Calculated properties

calcium iodide in P-3m1
functional: r2SCAN+rVV10
formation energy: -1.85 eV per atom
expt.: formation enthalpy = -1.843 eV/atom (single crystal, 298 K)

EuKPSe4 in P21/m
functional: r2SCAN+rVV10
remark: the magnetic order is undecided
largest atomic moment: 6.84 μB
magnetisation: 0.41 T
size of the spin polarisation at Fermi level: 62 %
lead of parallel spins over the best other order: 0.0 meV per magnetic atom

CrMgK2F6 in I4/mmm
functional: r2SCAN+U
remark: the magnetic order is undecided
largest atomic moment: 3.12 μB
magnetisation: 0.34 T
lead of parallel spins over the best other order: 0.0 meV per magnetic atom

Mn6ZnO7 in R-3m
functional: r2SCAN+U
density: 5.58 g/cm³

C15 Mg2Gd
functional: PBE
formation energy: -0.10 eV per atom

Ta4SiSb2I2 in C2/m
functional: r2SCAN+rVV10
density: 8.81 g/cm³
energy above competing phases: 241 meV/atom
cohesive energy: 5.40 eV/atom
states at Fermi level: 0.35 per eV per atom

Mn3Ti2Ge3O in P63/mcm
functional: r2SCAN
largest atomic moment: 3.66 μB
magnetisation: 0.95 T
size of the spin polarisation at Fermi level: 0.0 %
lead of parallel spins over the best other order: 50 meV per magnetic atom

Te3SeO8 in P-1
functional: r2SCAN+D4
net magnetic moment: 0.00 μB per atom

Li2PS3 in P-31m
functional: r2SCAN
formation energy: -1.02 eV per atom

N2S4HO4 in P-1
functional: r2SCAN+D4
net magnetic moment: 0.00 μB per atom

CsLa2BiO6 in F-43m
functional: r2SCAN
net magnetic moment: 0.00 μB per atom

Mn2ZnOF4 in Imm2
functional: r2SCAN+U
density: 4.49 g/cm³
energy above competing phases: 47 meV/atom

Co4ScP2 in P42/mnm
functional: PBEsol
density: 7.06 g/cm³
states at Fermi level: 0.94 per eV per atom

CoFe5P3 in Amm2
functional: r2SCAN
volume: 10.9 Å³ per atom

Lu3O4Cl in P4/mmm
functional: HSE06
computed least direct gap: 2.97 eV

NbRbOCl4 in P4
functional: r2SCAN
density: 2.88 g/cm³
energy above competing phases: 14 meV/atom
cohesive energy: 4.22 eV/atom

NiCuF5 in C2/c
functional: r2SCAN+U
density: 4.27 g/cm³
energy above competing phases: 94 meV/atom

Si4O7BrCl in C2/m
functional: r2SCAN
net magnetic moment: 0.00 μB per atom

copper(I) selenocyanate in P63mc
functional: r2SCAN
density: 3.58 g/cm³
energy above competing phases: 355 meV/atom
cohesive energy: 4.45 eV/atom

iron oxychloride in Pmmn, double counting: following, kelvin: 600
functional: PBEsol+DMFT at 600 K
magnetic ions' share of the states at the poorer edge of that gap: 33 %

(C4H8O2)(Br2)2 in P-1
functional: r2SCAN+D4
net magnetic moment: 0.00 μB per atom

CsLiS in P213
functional: r2SCAN, static, by perturbation theory
powder's static d: 3.38 pm/V
largest static d for like polarisations: 4.61 pm/V

NASICON Na4V2P3O12
functional: r2SCAN
formation energy: -2.48 eV per atom

Al2Cs2S3Br2 in P-1
functional: PBE
formation energy: -1.40 eV per atom